DFT results

When a surface Al atom (bonded to 3 O, and to Cl of the adsorbate; 0.3 Å above the adsorbate-free surface's top heavy atom) beside reacted SiMeCl3 (split into CH3Cl2Si (on Al and O) and Cl (on Al)) on clean (0001) face of Al₂O₃ in the alpha phase (adsorbed at a surface density of 0.73 × 10¹⁴ per cm²) is calculated with r²SCAN+rVV10 (remark: other products may be lower), the smallest bonded Al–O distance is 1.71 Å, the largest bond length d(Al–O) is 1.72 Å and the length of the Al-Cl bond to the adsorbed species is 2.38 Å.